Simulation summary

Q: What does rev-vdW-DF2 give for WMoS3Se (#156)?
A: The average electron effective mass is 0.56 m₀.

Task: estimate the GFN1-xTB (tight binding) result for Pb3Se2Te (#15) (-1.6% biaxial strain in the (100) plane).
Answer: elastic strain energy 3.693 meV atom⁻¹ and average in-plane normal stress (+ tensile, − compressive) -1.354 GPa

Q: What does PBE give for AuAgGa4 (#31) (remark: doubtful: it includes the strain energy of another functional's geometry)?
A: The formation enthalpy is -0.05 eV per atom.

Task: estimate the HSE06+D3(BJ) result for TiSiC2 (#160) (+1.6% uniaxial strain along [11-20]).
Answer: calculated electronic band gap 2.02 eV

Q: What does r²SCAN give for VPt2Si3 (#26) (+1% biaxial strain in the (001) plane)?
A: The unit cell dimension a is 3.509 angstrom, the lattice parameter b is 9.187 angstrom, the cell length c is 5.394 angstrom, the density ρ is 10.03 g/cm3, the average nearest-neighbor distance is 2.437 angstrom and the minimum first-shell coordination distance d_min of Si is 2.385 angstrom.

Task: estimate the PW91 result for CrFeB4 (#187) (remark: doubtful: it includes the strain energy of another functional's geometry).
Answer: formation enthalpy -0.25 eV per atom

Q: What does GFN1-xTB (tight binding) give for B20 CoSi (#198) (-2% biaxial strain in the (001) plane)?
A: The volume per atom is 11.2 Å3/atom.

Q: What does SevenNet-l3i5 (machine-learned potential) give for Ga2CO (#160)?
A: The lowest Γ-point phonon frequency excluding acoustic modes (imaginary reported as negative) is 109.2 cm^-1.

Q: What does PBEsol give for Ru4GeSi3 (#146) (+4.5% uniaxial strain along [0001], other dimensions held)?
A: The elastic strain energy is 29.81 meV atom⁻¹ and the uniaxial stress (tension positive) is 15.40 GPa.

Q: What does PET-OMat-S+D3(BJ) (machine-learned potential) give for PbZnNCl (#156) (remark: without LO-TO splitting)?
A: The highest optical phonon frequency at Γ is 701 cm^-1.

Q: What does AM05 give for GeHf3O8 (#160)?
A: The volume per atom is 27.4 Å3/atom.

Q: What does PBE+U give for NaNiSi2O6 (C222)?
A: The volume per atom is 14.5 Å3/atom.